Calculated properties

compound	space group	case	theory	computed band gap [eV]
ordered CdS0.25Se0.75	R3m	under biaxial strain of +2% in the (0001) plane, other dimensions fixed	TASK	1.96